First-principles data

| Compound | Symmetry | Theory | Result |
|---|---|---|---|
| CuHg2GaS4 | Pmn21 | r²SCAN | magnetic moment per atom 0.00 μ_B/atom |
| SrMg₉Al₃ | C2/m | r²SCAN | modulus of elasticity in shear 29 GPa; Young's modulus 71 GPa |